Simulation summary

rock-salt MgSe (Fm-3m), (110) surface, 3.9 Å film by PBEsol+D3 → EA 3.58 eV
orthorhombic tridymite (SiO₂) (C222₁, No. 20), (110) face, 13.1 Å film by DFT-PBEsol → EA 5.04 eV; vs measured: SiO2 (amorphous): electron affinity = 0.9 eV (300 K, approximate)
GeSi₃H, two-dimensional structure by DFT-PBE → EA 3.84 eV
InGaS3 (R3c), (11-20) surface, 12.7 Å film by optB88-vdW → EA 5.43 eV